Calculated properties

Compound & Space group & System & Theory & Remark & Result \\
\hline
orthorhombic YNbN2O & Pmc21, no. 26 & - & LAK & - & formation energy -2.2 eV per atom \\
pyrite-type GeN2 & - & N-site B (BN), 1 in 16 & r²SCAN & - & a 4.727 angstrom; average distance from the dopant site to its nearest neighbor 1.410 angstrom; relative variation of the volume per atom 3.136 % \\
TaIr & Pmma & Cu substituting for Ir (site 1 of 2), 1 in 12 & r²SCAN & - & a 13.74 angstrom; cell parameter along the b axis 2.858 angstrom; unit cell dimension c 4.819 angstrom; average distance from the impurity site to the 12 nearest atoms 2.807 angstrom; relative variation of the volume per atom -0.531 % \\
orthorhombic K3F2Br & Immm, no. 71 & (100) face, 12.8 Å film & r2SCAN+SOC & doubtful: it includes the strain energy of another functional's geometry & surface energy per unit area 0.3 J/m^2 \\
rhombohedral ordered In0.5Al0.5O & R-3m, no. 166 & neutral In monovacancy (VIn), 28-atom cell, from the pure elements & SevenNet-0 (machine-learned potential) & - & defect formation energy -0.1 eV \\
tetragonal Mn2Ga3 & P4/m, no. 83 & - & HSE & - & calculated band gap 0.0 eV \\
tetragonal V2Pt3Zn & P4/mmm, no. 123 & - & PET-OMat-S (machine-learned potential) & - & volume per atom 14 A^3/atom \\
tetragonal VCo2Ga3 & P4/mmm, no. 123 & Ga-site Hg (Hg(Ga)) (13-fold site), 1 in 12 & SOGGA & doubtful: it includes the strain energy of another functional's geometry & substitution energy E_sub 1.4 eV \\
monoclinic Cs4HClBr2 & P2/m, no. 10 & Br-site Te (TeBr) (site 2 of 2), 1 in 8 & r2SCAN+D4 & - & substitution energy E_sub 3.2 eV \\
monoclinic Mg4Co & C2/c, no. 15 & - & GGA-PBEsol & - & shortest interatomic distance d_min 2.551 angstrom \\
ScBi3O6 & P21/c & (010) surface, 12.3 Å film & HSE & doubtful: the cell may not be fully relaxed & conduction band minimum below the vacuum level 2.8 eV \\
monoclinic Ca2ScCu9 & C2/m, no. 12 & (100) face, 12.2 Å film & GGA-PBEsol & - & work function 3.4 eV \\
orthorhombic Sr2MnCu3Ge4 & C222, no. 21 & Sr-site Y (YSr), 1 in 6 & r²SCAN & - & a 5.933 angstrom; cell parameter along the b axis 5.941 angstrom; unit cell dimension c 10.51 angstrom; average distance from the impurity site to the 16 nearest atoms 3.254 angstrom; relative variation of the volume per atom -1.645 % \\
tetragonal Sr2Cu4GeAs3 & P-4m2, no. 115 & neutral Sr monovacancy (VSr), 30-atom cell, from the pure elements & MACE-MPA-0 (machine-learned potential) & - & defect formation energy 3.3 eV \\
monoclinic Fe2Pd8Al & C2/m, no. 12 & (100) face, 13.2 Å film & HSE & - & magnetic moment 0.8 μB per atom \\
tetragonal Cs2SnCl4Br2 & I4/mmm, no. 139 & (100) face, 11.3 Å film & HSEsol & - & conduction band minimum below the vacuum level 4.2 eV \\
In3GaAl8As12 & Cm & - & HSE & - & harmonic mean of the directional hole effective masses 0.216 m0 \\
hexagonal Sc3GaO & P63/mmc, no. 194 & Ga-site In (InGa), 1 in 6 & OFR2 & - & mean density of states in a window of roughly ±0.4 eV centred on E_F 0.801 states/eV per atom \\
YNiCu & - & (110) film, about 9 Å thick (on the ordered crystal's own axes), with Au for the outermost Cu & HSE & - & work function 3.5 eV \\
cubic RuRhAlSi & F-43m, no. 216 & - & SCAN & - & mean density of states in a window of roughly ±0.4 eV centred on E_F 0.326 states/eV per atom \\
tetragonal CaZnPtGe2 & I-4m2, no. 119 & Ca-site Sc (ScCa), 1 in 5 & HSE & - & mean density of states in a window of roughly ±0.4 eV centred on E_F 0.228 states/eV per atom \\
CsCl-type CaPd & - & (110) face, 7.4 Å film & r2SCAN-L & doubtful: it includes the strain energy of another functional's geometry & surface energy per unit area 0.8 J/m^2 \\
monoclinic Bi2Si2O7 & C2/m, no. 12 & (110) face, 16.7 Å film & r2SCAN+D3(BJ)-ATM & - & conduction band minimum below the vacuum level 3.6 eV \\
tetragonal CaMg2Au2 & P4/mmm, no. 123 & neutral antisite Ca on the Au sublattice (CaAu), 30-atom cell, from the pure elements & r²SCAN & - & defect formation energy 2.1 eV \\